Simulation summary

compound & symmetry & case & method & remark & result \\
\hline
Si(001)-(2×1)-H surface with SB steps (rebonded) & - & reaction Ge2H6(g) + H* → GeH3* + GeH4(g) (exchange with a surface group; the molecule's Ge atom gives one of its own H atoms to the leaving group, and takes the surface's) at a surface Si atom that is rebonded to a step, surface supercell of 4.73 nm² & transition-state theory on ωB97M-V//r2SCAN+rVV10 & not checked against measurements & log10 of the rate of crossing the barrier in s⁻¹ (from the gas at 1 Torr, per free site, 400 °C) -6.0; log10 of the rate of crossing the barrier in s⁻¹ (from the gas at 1 Torr, per free site, 600 °C) -3.7; log10 of the rate of crossing the barrier in s⁻¹ (from the gas at 1 Torr, per free site, 800 °C) -2.3; log10 of the rate of crossing the barrier in s⁻¹ (from the gas at 1 Torr, per free site, 1000 °C) -1.3; log10 of the rate constant of crossing the barrier in s⁻¹ (from the adsorbed state, 400 °C) 1.1; log10 of the rate constant of crossing the barrier in s⁻¹ (from the adsorbed state, 600 °C) 3.9 \\
reaction IrCl(CO)3* → IrCl(CO)2* + CO* on Si-terminated IrSi(011) (axes b < a < c) precovered with 3.8 N(CH3)2 per nm² & - & A = 1.57 nm² & optB88-vdW//rev-vdW-DF2 & the same calculation in rev-vdW-DF2 missed its lab check on clean surfaces' barriers; the saddle has no imaginary mode on a rigid slab; any barrier to entering the layer is left out; the top lies below the separated reactants or products & energy of the transition state relative to the gas-phase reactant -2.27 eV \\
Si$_{22}$C$_{22}$O$_{33}$H$_{66}$ model of organosilicate glass (SiCOH) with a methyl-to-silicon ratio of 1 & - & reaction Si-CH3 + H2S → Si-SH + CH4 of one molecule with one Si-CH3 bond, a single Si–C bond of 1.84 Å picked for a low-lying TS, where the attacked Si has 3 O and 1 C neighbours and the leaving C has 3 H and 1 Si, inclined at 111°, 111° and 112° to the bond, without the molecule (pristine bond) & r2SCAN+rVV10 & the glass is a bond-switching model & Bader charge of the attacked Si 3.14 e; Bader charge of the leaving C -0.73 e \\
single W adatom on Ru(0001) with Ti in a quarter of its top layer & - & - & RPBE & not checked against measurements; the added element's arrangement is assumed & hopping diffusion barrier in the easiest direction 1.685 eV \\
otherwise H-terminated Ge(001)-(2×1) & - & reaction GeH3SiH3(g) → GeH2SiH3* + H* (dissociative adsorption) at the two atoms of one dimer (bare Ge and bare Ge), surface supercell of 2.56 nm² & transition-state theory on RPBE//r2SCAN+rVV10 & r2SCAN+rVV10 missed its lab check on barriers & log10 of the rate of crossing the barrier in s⁻¹ (from the gas at 1 Torr, per free site, 300 °C) -4.5; log10 of the rate of crossing the barrier in s⁻¹ (from the gas at 1 Torr, per free site, 400 °C) -3.6; log10 of the rate of crossing the barrier in s⁻¹ (from the gas at 1 Torr, per free site, 500 °C) -2.9 \\
the intermediate in the aqueous cleavage of the Ge-Si bond of GeH2(SiH3)-SiH3 (a cluster model of SiGe) by OH⁻ & - & no further explicit waters, etchant at 1 mol/L, direct path with no adduct; at this point: with the bond broken and a new group on the center & B3LYP-D4/C-PCM & - & Ge-Si distance (bond to the leaving group) 4.114 Å; Ge-O distance (new bond) 1.825 Å; angle between the new bond and the bond to the leaving group 53 degrees \\
amorphous Ga-Zn-O with Ga:Zn = 1:1 & - & Ga atom (bonded to 4 O; 3.22 Å from the defect) at interstitial H (charge -1; as H on metal; nearest metals Zn at 1.6 Å, Zn at 2.0 Å, Zn at 3.2 Å, Ga at 3.2 Å and Zn at 3.5 Å) & LAK on r2SCAN geometries & such values missed their lab check; a learned potential made the glass; usually not the lowest form at this charge; the sign means little, as η is near 1 & quadrupole coupling C_Q of ⁷¹Ga 17.4 MHz \\
gas-phase ion-pair formation e⁻ + MoCl3(NMe2) → MoCl3⁻ + NMe2⁺ (rearranged) + e⁻ & - & - & CCSD(T)//ωB97X-D3(BJ) & not checked against measurements & thermochemical threshold energy at 0 K 6.23 eV \\
α-cristobalite SiO$_2$(101) surface with 4.9 single silanol groups/nm² & - & reaction O-H* + SiMe2Cl2 → O-SiMe2Cl* + HCl (first ligand exchange), simulation cell of area 1.63 nm² & transition-state theory on HSE06-D3(BJ)//r2SCAN+rVV10 with a CCSD(T) cluster correction & r2SCAN+rVV10 missed its lab check on barriers & log10 of the rate constant of crossing the barrier in s⁻¹ (from the adsorbed state, 300 °C) 3.6; log10 of the rate constant of crossing the barrier in s⁻¹ (from the adsorbed state, 400 °C) 4.9 \\
amorphous In-Ga-Zn-O (In:Ga:Zn = 1:3:6) & - & Ga atom (bonded to 4 O; 2.44 Å from the defect) at interstitial H (charge -1; as H on metal; nearest metals Zn at 1.7 Å, Ga at 1.9 Å, Zn at 2.1 Å, Ga at 2.4 Å and Zn at 2.9 Å) & HSE06 on r2SCAN geometries & such values missed their lab check; a learned potential made the glass; usually not the lowest form at this charge & quadrupole coupling C_Q of ⁷¹Ga 15.2 MHz \\
atomic N on the Al/Rh-terminated RhAl(110) surface & - & 1.3 N atoms/nm², most stable site & rev-vdW-DF2 & - & largest displacement of a host atom 0.26 Å; strain energy of the host lattice 0.31 eV \\
zinc-blende gallium arsenide & F$\bar{4}$3m & Fe$_{i}$, charge +1, spin 3/2, about C3v symmetry, nucleus: Ga with 4 As at 2.41 to 2.53 Å and 1 Fe at 2.56 Å, 2.56 Å from the atom with the most spin, mean of 3 alike & PBEsol on HSE06 geometries & the isotropic part lacks core polarization & isotropic ⁶⁹Ga hyperfine coupling a -24.7 MHz; axial ⁶⁹Ga hyperfine coupling b (A∥ = a + 2b) -1.58 MHz \\
Ta adatom on freestanding pristine 1H-WSe$_2$ monolayer, biaxially stretched by 4% & - & - & r2SCAN+rVV10 & this method missed its lab check & binding energy (at its deepest site, against the free atom, positive if bound) 6.07 eV; energy relative to bulk Ta (at its deepest site) 2.23 eV \\
Al at the Σ17 (530)[001] symmetric tilt grain boundary in bcc Mo & - & substituting for Mo, 3.46 solute atoms per nm² & PBEsol + Landauer transport & the same calculation in r2SCAN missed its lab check on pure metals' clean boundaries; may not be converged & specific resistance added to the clean boundary's 0.253 fΩ m²; specific resistance 1.06 fΩ m²; mean electron reflection probability 56.8 %; Landauer conductance per area 0.5342 ×10¹⁵ S/m² \\
surface step BH$_2$OC(CF$_3$)(CHC(CF$_3$)(O))* → BHOC(CF$_3$)(CHC(CF$_3$)(O))* + H* on the Rh(211) surface & - & - & harmonic transition-state theory on r2SCAN+rVV10//rev-vdW-DF2 & the same calculation in rev-vdW-DF2 missed its lab check on barriers; a lower, chelated state may have been missed; the slab's lower magnetic state isn't used & log10 of the forward rate constant in s⁻¹ (200 °C) 10.9; log10 of the forward rate constant in s⁻¹ (300 °C) 11.4; log10 of the forward rate constant in s⁻¹ (400 °C) 11.7 \\
reaction Cu(hfac)2(g) + 4 [AlH(CH3)2]2(g) → CuAl2(s) + 2 AlH2(hfac)(g) + 4 Al(CH3)3(g) + 4 CH4(g) & - & hfac: hexafluoroacetylacetonate & rev-vdW-DF2 & this method missed its lab check, putting depositions too far uphill & electronic reaction energy -3.58 eV; reaction free energy with each gas at 1 bar (200 °C) -6.83 eV; reaction free energy with each gas at 1 bar (300 °C) -7.51 eV; reaction free energy with each gas at 1 bar (400 °C) -8.17 eV \\
Na$_2$Si$_2$O$_5$ (amorphous) & - & one H2O molecule & PBE0-D3(BJ) on r2SCAN+rVV10 geometries & not checked against measurements; a learned potential made the glass; for the intact gas, which may also react with the glass; in some cells one of the path's saddles is unconfirmed, so the barrier may be too low, or a lower path may be missing & barrier to permeation (highest point of the easiest path through the glass, relative to the free gas, median over 5 cells) 0.24 eV; barrier to diffusion (highest point of the easiest path through the glass, relative to the lowest site, median over 5 cells) 1.38 eV \\
As vacancy plus H close to the interface between Al$_2$O$_3$ and the cation-terminated (001) face of In$_{0.5}$Ga$_{0.5}$As & - & distance into In$_{0.5}$Ga$_{0.5}$As from interface 1: 2.0 Å (upper cation-terminated (001) face of In$_{0.5}$Ga$_{0.5}$As, Al$_2$O$_3$ overlayer) & HSE06 & one site in one model; the passivant doesn't stay bonded at the defect; this method missed its lab check & isotropic In-115 hyperfine coupling of the atom with the most spin (charge state -1) -242.3 MHz \\
Ruddlesden-Popper Ba4Hf3O10 & - & (001) film at +2% biaxial strain, space group I4/mmm & HSE06 on r2SCAN+rVV10 geometries & not checked against measurements; functionals give different space groups & computed band gap 5.0 eV \\
amorphous In-Zn oxide (In:Zn = 1:3) & - & 81 O atoms, defect-free, quenched sample 7 & LAK on r2SCAN geometries & such values missed their lab check; a learned potential made the glass & mean size of the quadrupole coupling C_Q of ¹⁷O (over all) 2.42 MHz; mean size of the quadrupole coupling C_Q of ¹⁷O (over the 7 bonded to 3 metals) 3.56 MHz; mean size of the quadrupole coupling C_Q of ¹⁷O (over the 72 bonded to 4 metals) 2.33 MHz \\
free-standing La$_2$O$_3$ (0001) thin film of 6 cation layers (hexagonal, P-3m1) & - & indexed on a 3.9 × 3.9 × 6.1 Å cell, 2×2 cell, bare, doped with 1 Hf for La and 1 N for O per 53 Å² cell, dopants in the second cation layer & r2SCAN+rVV10 & not checked against measurements & mean change on doping in the bond vectors of cation layer 1 (counted from the face near the dopants) 0.46 Å; mean change on doping in the bond vectors of cation layer 2 (counted from the face near the dopants) 0.39 Å; mean change on doping in the bond vectors of cation layer 3 (counted from the face near the dopants) 0.13 Å; mean change on doping in the bond vectors of cation layer 4 (counted from the face near the dopants) 0.05 Å; mean change on doping in the bond vectors of cation layer 5 (counted from the face near the dopants) 0.03 Å; mean change on doping in the bond vectors of cation layer 6 (counted from the face near the dopants) 0.03 Å \\
metathesis reaction NbH$_3$F$_2$ + AlH$_3$ → NbH$_4$F + AlH$_2$F in the gas phase & - & - & ωB97X-D3(BJ) & - & reaction entropy at 298 K and 1 bar 24.2 J/(mol K); zero-point contribution to the reaction enthalpy -1.4 kJ/mol \\
1st TS for Hf-O cleavage with HF$_2$⁻(aq) as the etching species and the Hf(OH)$_3$-OHf(OH)$_3$ cluster standing in for HfO$_2$ & - & 3 further explicit waters, etchant at 1 mol/L, a path on which the metal first binds the new group; at this point: Hf-F forms and H transfer & B3LYP-D4/C-PCM & - & Hf-O distance (bond to the leaving group) 2.200 Å; magnitude of the imaginary frequency 64 cm-1; Hf-F distance (forming bond) 3.070 Å; angle between the forming bond and the bond to the leaving group 108 degrees \\
CH$_3$CH$_2$CH$_2$CH$_2$_ads → CH$_3$CH$_2$CH$_2$CH_ads + H_ads on aluminum-terminated Ni$_2$Al$_3$(10$\bar{1}$1) & - & - & r2SCAN+rVV10//rev-vdW-DF2 & the same calculation in rev-vdW-DF2 missed its lab check & activation barrier from the adsorbed reactant 1.47 eV \\